First-principles data

r2SCAN+rVV10 gives C-doped 2H-MoS2 (P63/mmc) with 2.08% of S sites substituted (7.7×10²⁰ cm⁻³) (3D bulk layered phase, charge-neutral ordered dopants, undoped r2SCAN+rVV10 cell, 3m dopant site) (remark: not checked against measurements) an average first-shell distance around carbon of 2.018 Å, a C offset from the regular lattice position of 0.69 Å and an average bond length of the replaced host atom before doping of 2.405 Å. r²SCAN gives P-4m2 GaAlAs2 doped with 1.4×10²¹ cm⁻³ C (12.5% of the Al sites) (periodically doped ordered alloy, neutral dopants in the -42m-symmetric configuration, cell held at the pristine r2SCAN size and shape) (remark: not checked against measurements) an average first-shell distance around carbon of 2.167 Å, a C offset from the regular lattice position of 0.00 Å, a total magnetic moment per dopant of 0.16 μ_B and an average bond length of the replaced host atom before doping of 2.454 Å.